| Formula | Space group | System | experiment | Theory | Remark | Highest zone-center phonon frequency [cm⁻¹] |
|---|---|---|---|---|---|---|
| CaLaAuCu | F-43m | - | - | SOGGA | without LO-TO splitting | 181 |
| 15R-SiC | - | +1.6% uniaxial strain along [11-20], other dimensions held | unstrained SiC (15R, R3m): highest zone-centre phonon = 965 cm⁻¹ (Raman) | PBEsol | without LO-TO splitting | 913 |
| EuAgSF | P4/nmm | - | - | PBEsol | without LO-TO splitting | 294 |
| MgTiCuZn | F-43m | +3% biaxial strain in the (110) plane | - | PBEsol | without LO-TO splitting | 291 |